Computed values

[GGA-PBEsol] L21 AlCo2Ta, point defect Ge_{Co}, site fraction 1/16: unit cell dimension a = 5.916 Å, mean dopant–neighbour distance over the 8 closest atoms = 2.632 Å, atomic volume change ΔΩ/Ω0 = 1.429 %
[SCAN+rVV10] Co7Ti4Ge6 (space group Im-3m, No. 229): N(E) within ~0.4 eV of EF = 0.733 states/eV per atom
[GGA-PBEsol] Al3BP3As (space group Pmm2, No. 25): bulk modulus B = 95 GPa
[r2SCAN+D3(BJ)] Ba2LiNaH6 (space group P4/mmm, No. 123), point defect Ca_{Na}, site fraction 1/4 (remark: doubtful): net spin magnetisation per cell = 0.001 Bohr magnetons, highest spin moment of any atom = 0.000 Bohr magnetons
[r²SCAN] ZnCd4Se4Te (space group C2, No. 5): unit cell dimension a = 6.120 Å, b-axis lattice constant = 30.70 Å, unit cell dimension c = 4.327 Å, density = 5.537 g cm⁻³, average nearest-neighbor distance = 2.627 Å, average bond length from Se to its 4 closest atoms = 2.621 Å
[r2SCAN+rVV10] YbNi2P2 (space group I4/mmm), (100) surface, 5.8 Å film: N(E) within ~0.2 eV of EF = 1.378 states/eV per atom
[r²SCAN] Sn2Rh4YCa (11-20) (space group P-6m2, No. 187), 4.4 Å thick film: E_vac − EF = 3.7 eV
[vdW-DF-C09] CoCrP (001) (space group Pnma, No. 62), 6.6 Å thick film: N(E) within ~0.2 eV of EF = 0.772 states/eV per atom, degree of spin polarisation around EF = 18.81 %, highest spin moment of any atom = 2.796 Bohr magnetons